Computed values

[HSE06-D3(BJ)//r²SCAN+rVV10] β-Si3N4(0001) with 6.0 NH2 and 6.0 NH per nm², etch step (*N)2(*NH)SiCl + H2O(g) → (*N)2(*NH)Si(OH) + HCl(g) (H2O replacing Cl), 1.50 nm² cell (remark: not checked against measurements): E_ads of the reactant (negative if bound) = -0.41 eV, reaction energy from separated reactants to separated products = 0.13 eV, ΔEr for the most favorable site identified (isolated reactants → isolated products) = -0.21 eV, final-state energy relative to the separated reactants (products still adsorbed) = -0.16 eV
[binary-encounter-Bethe (BEB) theory on G0W0 levels//ωB97X-D3(BJ)] gaseous Co(acac)2, name: bis(acetylacetonato)cobalt (remark: not checked against measurements): total electron-impact ionization cross section at 10 eV = 0.501 Å², total electron-impact ionization cross section at 12 eV = 1.62 Å², total electron-impact ionization cross section at 15 eV = 4.34 Å², total electron-impact ionization cross section at 20 eV = 11.3 Å², total electron-impact ionization cross section at 30 eV = 22.0 Å², total electron-impact ionization cross section at 50 eV = 31.8 Å²
[hybrid DFT (HSE06)] monoclinic HfO2, Si–Cu defect pair (Si_Hf–Cu_i), charge +2, spin 1/2, about C1 symmetry, nucleus: Cu with 5 O at 1.91 to 2.24 Å, 1 Si at 2.52 Å and 1 Hf at 2.74 Å, part of the defect and with the most spin (remark: transition-metal guests' couplings missed their lab check; the orbital term is left out, and may be large): ⁶³Cu anisotropic hyperfine constant b (A∥ = a + 2b) = -268 MHz
[TASK] Ge on Si's site near the interface of SiO2 on Si0.5Ge0.5(001) strained to Si, at a depth of 2.2 Å in amorphous SiO2 from interface 1, 4-fold coordinated by O (remark: one site in one model; shallow levels aren't counted): stable charge state across the Si0.5Ge0.5 band gap = 0.00 e
[DFT (r2SCAN)] amorphous In-Ga-Zn oxide (In:Ga:Zn = 1:4:1), Zn atom (with a share of the trapped electrons; neighbours O at 2.00, 2.00, 2.23 and 2.39 Å; nearest metal Ga at 2.33 Å; 2.39 Å from the defect) at interstitial H (charge -1; as a hydroxyl; nearest metals Zn at 2.4 Å, Ga at 2.5 Å, Zn at 2.6 Å, Ga at 2.6 Å and In at 3.1 Å) (remark: such values missed their lab check; a learned potential made the glass; metals trap two of the electrons, and in HSE06 such forms are almost never as stable as charge +1; includes a lasting rearrangement of the glass): ⁶⁷Zn C_Q = 20.1 MHz, EFG tensor asymmetry = 0.61
[r²SCAN on HSE06 geometries] zincblende Si0.5Ge0.5, W at the Si position (W_Si), an ordered alloy, charge 0, spin 1, about Td symmetry, nucleus: Ge with 3 Si at 2.40 Å and 1 W at 2.49 Å, 2.49 Å from the atom with the most spin, mean of 4 alike: spin-up minus spin-down electron count in the atom's Voronoi cell = 0.006 electrons
[RPBE ΔSCF on r²SCAN+rVV10 geometries] pristine palladium (111) substrate, O atom (in OH; bonded to H, and to 3 Pd of the surface) of the adsorbed product of the step H2O → OH* + H* (H2O dissociates at a bond to H), adsorbed at a surface density of 0.95 × 10¹⁴ per cm² (remark: not checked against measurements; the product may have lower forms): work-function-corrected O 1s binding energy shift vs. O with 2 bonded H neighbours in H2O vapour (Φ of the adsorbate-free surface added) = -4.27 eV
[optB86b-vdW on r²SCAN geometries] TiB2 (P6/mmm), vacancy-assisted Au migration, on the Ti sublattice, in a pair with one Ti vacancy (remark: not checked against measurements; may not be converged with the cell's size): solute–vacancy binding energy (positive = attractive) = 0.47 eV
[TASK on r²SCAN geometries] P6_3mc InN with a substitutional Sn_In concentration of 4.5×10²⁰ cm⁻³ (1.39% of In sites), periodically doped with neutral impurities, r2SCAN cell parameters from before doping, excluding SOC (remark: not checked against measurements): VBM energy of the doped crystal relative to the pristine VBM, after alignment at the host cores = -0.025 eV, retained spectral weight at the valence band maximum (VBM) = 99 %, projection of the VBM state onto Sn = 0.1 %, host-core-aligned shift of the conduction band minimum (CBM) with doping = -0.058 eV, Bloch spectral weight of the CB edge = 99 %, Sn character at the bottom of the conduction band = 0.9 %
[rev-vdW-DF2] α-cristobalite SiO2(101) with 4.9 single silanols per nm², band of the antisymmetric N-C stretch of CH3 bonded to N (mixed with the rock of CH3 bonded to N; the 2nd highest in wavenumber of 3 such; one mode per cell) at the reacting site after the step Hf-O-H* + SiH(NMe2)3 → Hf-O-SiH(NMe2)2* + HNMe2 (earlier: HfCl4 binds at O-H and loses Cl as HCl, then H2O replaces the grafted group's Cl with OH, releasing HCl (three times)), 1.6 nm² cell (remark: the product may have lower forms): mean length of the bonds involved in the stretch = 1.478 Å
[r²SCAN+rVV10] monoclinic (P21/c) Hf0.5Zr0.5O2 with Al on 6.25% of cation sites and Cl on 3.12% of anion sites, fully relaxed Hf15Zr15Al2O62Cl2 supercell, one special quasi-random structure: Al effective coordination number = 5.1, mean interatomic distance from Al to its bonded neighbors = 1.914 Å, Hf effective coordination number = 6.5, mean interatomic distance from Hf to its bonded neighbors = 2.123 Å, Zr effective coordination number = 6.4, mean interatomic distance from Zr to its bonded neighbors = 2.136 Å
[LC-ωPBE-D3(BJ)/SMD//B3LYP-D4] Si(OSiH3)F2–OSiH3 + H2O (aqueous Si–O cleavage, SiO2 cluster model), no added explicit waters, c(etchant) = 1 mol dm⁻³, adduct-free direct pathway (remark: this method missed its lab check): Gibbs free energy of the reactant complex relative to the separated reactants at 25 °C = 17.0 kJ/mol, ΔG(TS) relative to separated reactants (Si–O formation, Si–O scission, H transfer, 25 °C) = 124.4 kJ/mol, G_rel of the product complex (25 °C, reference: infinitely separated reactants) = 29.1 kJ/mol
[r²SCAN with semicore states] amorphous indium-zinc oxide (1:3 In:Zn), Zn atom (bonded to 4 O at 1.95 to 1.99 Å), defect-free, melt-quenched sample 6 (remark: such values missed their lab check; a learned potential made the glass; the sign means little, as η is near 1): ⁶⁷Zn C_Q = -11.8 MHz
[rev-vdW-DF2] unmodified ZrO2(-111) in the monoclinic phase, ordered monolayer of the sulfonic acid C4H10O3S (R-SO3H → RSO3* + H*, R = butyl, H* on a surface anion) (remark: not checked against measurements; a small difference, which magnifies errors): incremental reaction energy per added molecule (2.25 → 4.51 nm⁻², negative if exothermic) = -1.7 eV
[hybrid DFT (HSE06)] β-SiC, Au at the Si position (Au_Si), 3C polytype, charge 0, spin 3/2, about Td symmetry, nucleus: C with 3 Si at 1.85 Å and 1 Au at 2.12 Å, 2.12 Å from the atom with the most spin, mean of 4 alike: ¹³C hyperfine tensor eigenvalue with the smallest absolute value = 1.31 MHz, middle principal component of the carbon-13 HFC tensor (ordered by magnitude) = 1.31 MHz, ¹³C hyperfine principal value Azz (largest in magnitude) = 33.7 MHz, core contribution to A_iso(¹³C) = -14.7 MHz
[PBE0-D3(BJ)//ωB97X-D3(BJ)] pre-reaction complex of the gas-phase protolysis MoBr4 + CH3OH → Mo(CH3O)Br3 + HBr, 2S+1 = 3 (remark: not checked against measurements): enthalpy relative to the separated reactants at 298 K = -64.7 kJ/mol
[PBEsol on r²SCAN+rVV10 geometries] free-standing (100) slab of nonpolar orthorhombic (Pbcn) Hf0.5Zr0.5O2 with 6 cation layers, indexed using lattice parameters 4.9, 5.7 and 5.2 Å, Hf planes alternating with Zr planes, 1 exchange(s) of type O → 2 F per 30 Å² on each of the two surfaces (remark: not checked against measurements; the bare film is only metastable): ΔE per O → 2 F exchange vs. the bare slab (HF in, H2O out, negative if favorable) = -2.637 eV
[binary-encounter-Bethe (BEB) theory on G0W0 levels//ωB97X-D3(BJ)] gaseous SiMe2(NHMe), name: dimethyl(methylamido)silicon (remark: not checked against measurements): electron collisional ionisation rate coefficient in a Maxwellian plasma with kT_e = 2 eV = 8.4e-16 m³/s, electron collisional ionisation rate coefficient in a Maxwellian plasma with kT_e = 3 eV = 4.8e-15 m³/s, electron collisional ionisation rate coefficient in a Maxwellian plasma with kT_e = 5 eV = 2.6e-14 m³/s, electron collisional ionisation rate coefficient in a Maxwellian plasma with kT_e = 10 eV = 1.2e-13 m³/s
[r²SCAN on HSE06 geometries] w-AlN, Pd at the Al position (Pd_Al), charge -2, spin 1/2, about Cs symmetry, nucleus: Al with 4 N at 1.82 to 1.91 Å, 3.11 Å from the atom with the most spin, mean of 2 alike (remark: the isotropic part lacks core polarization): isotropic hyperfine parameter a for ²⁷Al = 2.35 MHz, ²⁷Al dipolar hyperfine coupling b (A∥ = a_iso + 2b) = -0.62 MHz
[RPBE//rev-vdW-DF2] the reaction MoOCl4* → MoCl4* + O* on Mo(321) precovered with 7.2 CO per nm², 1.11 nm² cell (remark: the saddle has no imaginary mode on a rigid slab; the layer rearranges into a higher form than its reference, and a lower one may exist; any barrier to entering the layer is left out; further bonds break past the saddle): ETS − E(gas-phase reactant) = -2.04 eV
[DFT (r2SCAN)] amorphous indium-zinc oxide (2:1 In:Zn), In atom (neighbours O at 2.15, 2.19, 2.20 and 2.20 Å; H at 1.74 Å; nearest metal Zn at 3.08 Å; 1.74 Å from the defect) at an O vacancy with one H 3.7 Å away (charge -1; as H on metal; the missing O was bonded to 1 In and 2 Zn; the metals nearest to the vacant site are Zn at 1.7 Å, In at 1.8 Å, Zn at 1.8 Å, Zn at 3.0 Å and In at 3.4 Å) (remark: such values missed their lab check, which had only other elements; a learned potential made the glass; it may ionize in a larger cell; metals trap two of the electrons, and in HSE06 such forms are almost never as stable as charge +1): ¹¹⁵In quadrupolar coupling constant C_Q = -299 MHz, EFG tensor asymmetry = 0.37
[hybrid DFT (HSE06)] diamond (C), B–Sn defect pair (B_C–Sn_C), ground-state structure at each charge state q: lowest principal elastic dipole moment at charge 0 (positive sign: defect expands the lattice) = 42.0 eV, P2 (q = 0), elastic dipole tensor eigenvalue with P1 ≤ P2 ≤ P3 (positive for expansion) = 55.2 eV, P1 in the 0 charge state (elastic dipole principal values ordered P1 ≥ P2 ≥ P3, positive for dilatation of the crystal) = 55.2 eV
[rev-vdW-DF2] reaction Ti(CH3)2Cp2(g) + 18 SiH2Cl2(g) → TiSi2(s) + 16 SiCl2(g) + 12 CH4(g) + 4 HCl(g) (remark: this method missed its lab check, putting depositions too far uphill): reaction energy from total electronic energies = 11.91 eV, reaction free energy ΔG(T = 200 °C, pi = 1 bar for each gas) = 3.53 eV, reaction free energy ΔG(T = 300 °C, pi = 1 bar for each gas) = 1.59 eV, reaction free energy ΔG(T = 400 °C, pi = 1 bar for each gas) = -0.31 eV
[DFT (r2SCAN)] a-In–Ga–Zn–O with cation ratio In:Ga:Zn = 1:2:1, O atom (bonded to 2 Ga and 1 Zn; 2.69 Å from the defect) at an O vacancy (charge +2; the missing O was bonded to 1 In and 2 Ga; nearest metals Ga at 2.0 Å, In at 2.4 Å, Ga at 3.0 Å, Ga at 3.1 Å and Ga at 3.2 Å) (remark: not checked against measurements; a learned potential made the glass; without the cell's charged background, about 0.2 eV higher per unit of positive charge; with the core hole its sign may differ): initial-state O 1s binding energy relative to the average for oxygen in the defect-free film = -0.01 eV, initial-state ΔBE(O 1s) vs. the same atom without the defect = 0.03 eV